Simulation summary

Formula, Space group, Case, Method, Remark, Hole effective mass m_h* harmonically averaged over directions [m_0]
sodalite-type Al₆Cd₄O₁₂S, -, -, PBE, doubtful, 5.138
Ba2InNbO6, P4/mmm, -1% biaxial strain in the (001) plane, PBE, doubtful: the gap is so narrow that the bands may be inverted, 0.622
ZrHfGe₂O₈, P4̄m2, -, PBE, -, 1.626
ZrCl₄, P2/c, under uniaxial strain of -1.5% in the [010] direction, LDA, doubtful, 1.710
TiSnPb₂O₆, P4/mmm, -, PBE, doubtful, 0.538
SnSi₂O₆, C2, -, vdW-DF-cx, -, 2.788
MgZnO2, R-3m, -1.2% uniaxial strain along [0001], PBE, doubtful, 1.116
BaFCl, P4/nmm, -, PW91, -, 1.476